When the Bi(0001) (R-3m)/RuGa2(001) (Fddd) interface is calculated with r2SCAN+rVV10 (remark: this method failed a lab check: work of separation), the work of separation is 1.58 J/m². We ran r2SCAN+rVV10 on Pm-3m LaMg(100) on Cm InGa3N4(010) [wurtzite (11-20)] (remark: this method failed a lab check: work of separation) and found that its work of separation is 3.12 J/m². We ran r2SCAN+rVV10 on C2/m CuNbO3(110) on Fm-3m KBr(100) and found that its work of separation is 0.482 J/m², its shortest distance across is 2.63 Å and its interface dipole is 1.77 eV. We ran r2SCAN+rVV10 on the Ga4GeO8(001) (C2/m)/MoTe2(0001) (P6_3/mmc) interface and found that its work of separation is 0.376 J/m², its shortest distance across is 3.02 Å and its interface dipole is 0.498 eV. When P-3m1 SrZn2P2(0001) on R-3m TlBiS2(0001) is calculated with r2SCAN+rVV10, the work of separation is 0.343 J/m², the shortest distance across is 2.75 Å and the interface dipole is 0.634 eV. We ran r2SCAN+rVV10 on Zn(0001) on La2SiO5(−101) (X1 oxyorthosilicate structure) (remark: this method failed a lab check: a work of adhesion's change between two substrates) and found that its work of separation is 0.650 J/m², its work of adhesion (at most twice the metal's surface energy) is 0.651 J/m² and its contact angle is 82.7 degrees. We ran r2SCAN+rVV10 on the Fe3Al(111) (Fm-3m)/InSe(0001) (P6_3/mmc) interface (remark: this method failed a lab check: work of separation) and found that its work of separation is 1.75 J/m². We ran r2SCAN+rVV10 on the BAs(110) (F-43m)/TeO3(01-12) (R-3c) interface and found that its work of separation is 2.75 J/m², its shortest distance across is 1.40 Å and its interface dipole is -2.96 eV. When F-43m ZnSe(100) on Fm-3m NaCl(100) is calculated with r2SCAN+rVV10, the work of separation is 0.445 J/m², the shortest distance across is 2.61 Å and the interface dipole is 1.36 eV. When R-3m NaYS2(0001) on Pbam Pb3O4(110) is calculated with r2SCAN+rVV10, the work of separation is 0.677 J/m², the shortest distance across is 2.20 Å and the interface dipole is -1.52 eV. We ran r2SCAN+rVV10 on Fm-3m Au(100) on P-3m1 La2O3(01-11), fit 3 (remark: this method failed a lab check: work of separation) and found that its work of separation is 0.922 J/m². When the Al(111) (Fm-3m)/Cs2S3(010) (Cmc2_1) interface, coincidence cell 4 is calculated with r2SCAN+rVV10 (remark: this method failed a lab check: work of separation), the work of separation is 0.355 J/m².